According to r²SCAN+rVV10, AgGeBr3 (space group P1, #1) has a volume of 28.2 Å³ per atom.
At the r²SCAN+rVV10 level, HgMn4Te4 (space group P4/nmm, #129) shows an enthalpy of formation of -0.49 eV/atom.
According to r²SCAN, a (113)-oriented Mo3Cr surface (space group P4/nmm, #129) has a specific surface energy of 3.09 J m-2.
According to GGA-PBEsol, Ni2VGe (space group P6_3/mmc, #194) has a theoretical density of 8.20 g/cm³, a decomposition energy ΔE_d (compound minus competing phases) of 69 meV atom⁻¹ and a DOS at E_F of 0.92 per eV per atom.
According to r²SCAN, SrCaMoTe4 (space group P2/m, #10) has a volume of 32.3 Å³ per atom.
According to linear response in r²SCAN, Pd2In3 (space group P-3m1, #164) has a r2SCAN electron-phonon coupling strength of 0.24.
According to r²SCAN, WGa9 (space group C2/m, #12) has an enthalpy of formation of 0.00 eV/atom.
At the r²SCAN level, Y4ZrSi (space group C2/m, #12) shows a maximum on-site magnetic moment of 0.47 Bohr magnetons, a net magnetization of 0.00 T and a magnitude of the spin polarization at the Fermi level of 1 %.
At the r²SCAN+DMFT on the frontier bands at 330 K, paramagnetic level, lithium rhodate(IV) (Li2RhO3) (space group C2/m, #12) (bands: r2scan, kelvin: 330) shows a paramagnetic-state persistent on-site moment (one Cartesian component) from dynamical mean-field theory on the frontier bands of 1 Bohr magnetons.
At the r²SCAN level, Li3YCo2Zr2N6 (space group Cm, #8) shows a net magnetic moment μ of 0.00 μB/atom.
In the lab, InF3 (R-3c) shows a density of 4.39 g/cm³ (hexagonal, 298 K) and a cohesive energy of 4.31 eV per atom (heats of formation). According to r²SCAN, indium fluoride (InF3) (space group R-3c, #167) has a theoretical density of 4.82 g/cm³ and a cohesive energy of 4.06 eV/atom.
At the r²SCAN level, NiNb2N4 (space group P-1, #2) shows a volume of 11.8 Å³ per atom.
At the r²SCAN+rVV10 level, CoRhZrTe6 (space group P3m1, #156) shows an enthalpy of formation of -0.53 eV/atom.
According to r²SCAN, BeBP3 (space group I4_1md, #109) has a shear modulus of 103 GPa and a tensile modulus of 241 GPa.
At the GGA-PBEsol level, NiAl5Si2P8 (space group I-4m2) shows a theoretical density of 2.70 g/cm³, a decomposition energy ΔE_d (compound minus competing phases) of 76 meV atom⁻¹ and a DOS at E_F of 0.37 per eV per atom.
Measurements on GeS2 (orthorhombic, Fdd2) find a density of 2.94 g/cm³ (287 K). Measurements on GeS2 (phase not stated) find a cohesive energy of 3.63 eV per atom (heats of formation). At the r²SCAN+rVV10 level, germanium disulfide (GeS2) (space group P4_2/nmc, #137) (no spin) shows a theoretical density of 3.41 g/cm³ and a cohesive energy of 3.78 eV/atom.
In the lab, NaNbO3 (perovskite, Pbcm) shows a band gap of 3.3 eV. According to DD-r²SCANH with spin-orbit coupling, NaNbO3 (space group Pbcm) has a calculated bandgap energy of 6.88 eV.
According to r²SCAN, LaMnFeS4 (space group Imma, #74) has a maximum on-site magnetic moment of 4.19 Bohr magnetons, a net magnetization of 0.00 T and an energetic preference for ferromagnetism over the lowest-lying alternative ordering of -271.9 meV per magnetic atom.
According to r²SCAN+DMFT at 600 K with a fixed double counting, paramagnetic, Cr3Fe3Si2P (space group P-62m, #189) (double counting: fixed, bands: r2scan, kelvin: 600) has a DMFT bandgap E_g in the PM phase of 0.0 eV, a local magnetic moment at long times in dynamical mean-field theory of 1.53 Bohr magnetons and an instantaneous local moment (DFT+DMFT) of 2.42 Bohr magnetons.
According to r²SCAN, Au3IrOF4 (space group P2_1, #4) has a net magnetic moment μ of 0.00 μB/atom.
According to r²SCAN, Ag3InGeO5 (space group Amm2, #38) has an enthalpy of formation of -1.06 eV/atom.
At the r²SCAN level, BaCu2NbN3 (space group Cm, #8) (no spin) shows an enthalpy of formation of -0.58 eV/atom.
At the r²SCAN level, VWSi2 (space group P21) shows a volume of 13.8 Å³ per atom.
According to r²SCAN, LiVSiO4 (space group Cmcm, #63) has a theoretical density of 3.67 g/cm³, a decomposition energy ΔE_d (compound minus competing phases) of 23 meV atom⁻¹ and a cohesive energy of 5.93 eV/atom.